orthorhombic ZrNb5Mo6 (No. 71) / DFT-r2SCAN / interband contribution to ε_2 at 3 eV 20 / interband contribution to ε_2 at 5 eV 19
ScTiCu4ZnAl (P4/mmm) / DFT-r2SCAN / interband contribution to ε_2 at 3 eV 11 / interband contribution to ε_2 at 5 eV 14